Computed values

crystal & symmetry & case & functional & result \\
\hline
ordered CdTe0.8S0.2 & R3m & - & HSE06 & computed direct band gap 1.13 eV \\
Ga2BaAs2 & P21/c & - & r2SCAN & clamped-ion permittivity ε∞ computed with the r2SCAN functional 11.41 \\
ScHfRu2 & Fm-3m & - & r2SCAN+rVV10 & shear modulus of elasticity 91 GPa; elastic modulus 236 GPa \\
fcc Al & - & (110) face & the study of adsorption in HSE06 (starting from r2SCAN's structures) & ΔE_Cl* (HSE06) -1.671 eV \\